Computed values

1. Bi3Au3Ba (0001) surface [P63/m, no. 176], 12.0 Å thick film: hybrid DFT (HSE06) (remark: doubtful: it includes the strain energy of another functional's geometry) surface energy σ 0.4 J/m2
2. Co2Ir3Ru2 (100) surface [C2/m, no. 12], 4.3 Å thick film: DFT (r2SCAN) surface energy σ 2.5 J/m2
3. ordered Hf0.5Zr0.5Ga (110) surface [I41md, no. 109], 8.1 Å thick film: MACE-MPA-0 (machine-learned potential) surface energy σ 1.6 J/m2
4. CaY4Pt5 [P4/mmm], (101) surface, 10.2 Å film: DFT (PBEsol) surface energy σ 1.6 J/m2